Computed values

According to HSE06, the (110) surface of ScHfCu (I4mm) (6.7 Å film) (remark: doubtful: it includes the strain energy of another functional's geometry) has a surface energy per unit area of 1.46 J m⁻².